DFT results

When Au4In3Si (Pmm2) is calculated with r²SCAN, the electrons per atom (filled shells, Au 5d) is 9.6, the band centre from the Fermi level (filled shells, Au 5d) is -5.10 eV, the electrons per atom (filled shells, In 5s) is 1.3, the band centre from the Fermi level (filled shells, In 5s) is -5.38 eV, the electrons per atom (filled shells, In 5p) is 2.0 and the band centre from the Fermi level (filled shells, In 5p) is -4.09 eV.

We ran r²SCAN on tetragonal SnPd₅Mg₂Si₂ (No. 127) and found that its electrons per atom (filled shells, Si 3p) is 3.1 and its band centre from the Fermi level (filled shells, Si 3p) is -4.42 eV.

When tetragonal Au₂ScCa (No. 123) is calculated with r²SCAN, the electrons per atom (filled shells, Sc 3d) is 1.9, the band centre from the Fermi level (filled shells, Sc 3d) is -1.98 eV, the electrons per atom (filled shells, Au 5d) is 9.7 and the band centre from the Fermi level (filled shells, Au 5d) is -4.89 eV.

We ran r²SCAN+rVV10 on Rb3Hg2Cl5F2 (I4/mmm) and found that its electrons per atom (filled shells, F 2p) is 5.8 and its band centre from the valence band top (filled shells, F 2p) is -2.29 eV.

We ran r²SCAN+rVV10 on cubic HfInAg₃Te₄ (No. 215) and found that its electrons per atom (filled shells, Ag 4d) is 9.9, its band centre from the valence band top (filled shells, Ag 4d) is -3.87 eV, its electrons per atom (filled shells, In 5s) is 1.8, its band centre from the valence band top (filled shells, In 5s) is -3.13 eV, its electrons per atom (filled shells, In 5p) is 1.1 and its electrons per atom (filled shells, Hf 5d) is 3.0.

We ran r²SCAN+U on trigonal MoUCrO₆ (No. 163) and found that its electrons per atom (filled shells, Mo 4d) is 4.0, its band centre from the valence band top (filled shells, Mo 4d) is -2.77 eV, its electrons per atom (filled shells, O 2p) is 4.7 and its band centre from the valence band top (filled shells, O 2p) is -3.80 eV.

We ran r²SCAN on SrGa2SiO6 (C2/c) and found that its electrons per atom (filled shells, O 2p) is 5.1 and its band centre from the valence band top (filled shells, O 2p) is -2.28 eV.

When orthorhombic Ba₃TeO₄Br₂ (No. 38) is calculated with r²SCAN+rVV10, the electrons per atom (filled shells, Ba 5p) is 5.9, the band centre from the valence band top (filled shells, Ba 5p) is -10.96 eV, the electrons per atom (filled shells, Te 5s) is 1.3, the band centre from the valence band top (filled shells, Te 5s) is -8.08 eV, the electrons per atom (filled shells, Te 5p) is 2.0 and the band centre from the valence band top (filled shells, Te 5p) is -3.77 eV.

We ran r²SCAN on trigonal TiTlKF₆ (No. 149) and found that its electrons per atom (filled shells, K 3p) is 6.0, its band centre from the valence band top (filled shells, K 3p) is -10.31 eV, its electrons per atom (filled shells, Tl 6s) is 1.9, its band centre from the valence band top (filled shells, Tl 6s) is -1.39 eV, its electrons per atom (filled shells, Tl 6p) is 0.3 and its band centre from the valence band top (filled shells, Tl 6p) is -2.87 eV.

When tetragonal RuCaP (No. 129) is calculated with r²SCAN, the electrons per atom (filled shells, Ru 4d) is 7.6, the band centre from the Fermi level (filled shells, Ru 4d) is -2.95 eV, the electrons per atom (filled shells, P 3p) is 3.9 and the band centre from the Fermi level (filled shells, P 3p) is -4.60 eV.

We ran r²SCAN on CsAgC2 (P42/mmc) and found that its electrons per atom (filled shells, Cs 5p) is 6.0, its band centre from the valence band top (filled shells, Cs 5p) is -7.41 eV, its electrons per atom (filled shells, Ag 4d) is 9.7, its band centre from the valence band top (filled shells, Ag 4d) is -2.70 eV, its electrons per atom (filled shells, C 2p) is 3.3 and its band centre from the valence band top (filled shells, C 2p) is -2.02 eV.

When orthorhombic ordered Mg₃Ga₀.₅Al₀.₅ (No. 38) is calculated with r²SCAN, the electrons per atom (filled shells, Ga 4s) is 1.7, the band centre from the Fermi level (filled shells, Ga 4s) is -5.92 eV, the electrons per atom (filled shells, Ga 4p) is 3.2, the band centre from the Fermi level (filled shells, Ga 4p) is -2.89 eV, the electrons per atom (filled shells, Al 3p) is 3.1 and the band centre from the Fermi level (filled shells, Al 3p) is -2.90 eV.

When rhombohedral Y₃CeRb₃Se₈ (No. 166) is calculated with r²SCAN+rVV10, the electrons per atom (filled shells, Se 4p) is 4.8 and the band centre from the valence band top (filled shells, Se 4p) is -1.34 eV.

When monoclinic CoC₄O₄·6H₂O (No. 14) is calculated with r²SCAN+U+rVV10, the electrons per atom (filled shells, Co 3d) is 7.2, the band centre from the valence band top (filled shells, Co 3d) is -1.93 eV, the electrons per atom (filled shells, H 1s) is 0.4, the band centre from the valence band top (filled shells, H 1s) is -7.48 eV, the electrons per atom (filled shells, C 2p) is 2.3 and the band centre from the valence band top (filled shells, C 2p) is -5.12 eV.

We ran r²SCAN on rhombohedral Al₆AuDy₂Si₄ (No. 166) and found that its electrons per atom (filled shells, Dy 5d) is 2.2, its band centre from the Fermi level (filled shells, Dy 5d) is -3.08 eV, its electrons per atom (filled shells, Au 5d) is 9.5, its band centre from the Fermi level (filled shells, Au 5d) is -6.90 eV, its electrons per atom (filled shells, Al 3p) is 2.0 and its band centre from the Fermi level (filled shells, Al 3p) is -4.72 eV.

We ran r²SCAN+rVV10 on Bi2SbTe3 (P-3m1) and found that its electrons per atom (filled shells, Bi 6s) is 1.9, its band centre from the Fermi level (filled shells, Bi 6s) is -11.09 eV, its electrons per atom (filled shells, Bi 6p) is 2.9, its band centre from the Fermi level (filled shells, Bi 6p) is -3.21 eV, its electrons per atom (filled shells, Sb 5s) is 1.9 and its band centre from the Fermi level (filled shells, Sb 5s) is -9.44 eV.

When hexagonal Zn₃Cu₂Gd (No. 191) is calculated with r²SCAN, the electrons per atom (filled shells, Gd 5d) is 2.8, the band centre from the Fermi level (filled shells, Gd 5d) is -2.17 eV, the electrons per atom (filled shells, Gd 4f) is 7.0, the band centre from the Fermi level (filled shells, Gd 4f) is -5.32 eV, the electrons per atom (filled shells, Cu 3d) is 9.8 and the band centre from the Fermi level (filled shells, Cu 3d) is -3.26 eV.

We ran r²SCAN+rVV10 on orthorhombic Zn₂TeO₃Cl₂ (No. 56) and found that its electrons per atom (filled shells, Zn 3d) is 9.9, its band centre from the valence band top (filled shells, Zn 3d) is -4.55 eV, its electrons per atom (filled shells, Te 5s) is 1.4, its band centre from the valence band top (filled shells, Te 5s) is -8.22 eV, its electrons per atom (filled shells, Te 5p) is 1.9 and its band centre from the valence band top (filled shells, Te 5p) is -4.12 eV.

We ran r²SCAN+rVV10 on monoclinic GaBa₄Br₃ (No. 13) and found that its electrons per atom (filled shells, Br 4p) is 5.8 and its band centre from the Fermi level (filled shells, Br 4p) is -5.92 eV.

When monoclinic GaZn₃Cu₆ (No. 11) is calculated with r²SCAN, the electrons per atom (filled shells, Ga 4p) is 2.9 and the band centre from the Fermi level (filled shells, Ga 4p) is -4.24 eV.

When hexagonal Al₃ZnCa₃Ge₂ (No. 189) is calculated with r²SCAN, the electrons per atom (filled shells, Ge 4p) is 3.6 and the band centre from the Fermi level (filled shells, Ge 4p) is -2.51 eV.

We ran r²SCAN on tetragonal Ag₄ScY (No. 123) and found that its electrons per atom (filled shells, Y 4d) is 2.3, its band centre from the Fermi level (filled shells, Y 4d) is -2.19 eV, its electrons per atom (filled shells, Sc 3d) is 1.9, its band centre from the Fermi level (filled shells, Sc 3d) is -1.93 eV, its electrons per atom (filled shells, Ag 4d) is 9.8 and its band centre from the Fermi level (filled shells, Ag 4d) is -5.22 eV.

We ran r²SCAN+U on Tl4AcNp3O12 (C2/m) and found that its electrons per atom (filled shells, Ac 5f) is 0.5, its band centre from the valence band top (filled shells, Ac 5f) is -3.25 eV, its electrons per atom (filled shells, Np 6d) is 1.7, its band centre from the valence band top (filled shells, Np 6d) is -4.01 eV, its electrons per atom (filled shells, Np 5f) is 3.6 and its band centre from the valence band top (filled shells, Np 5f) is -1.87 eV.

We ran r²SCAN on tetragonal Sn₆LaCa (No. 123) and found that its electrons per atom (filled shells, Sn 5p) is 2.6 and its band centre from the Fermi level (filled shells, Sn 5p) is -2.88 eV.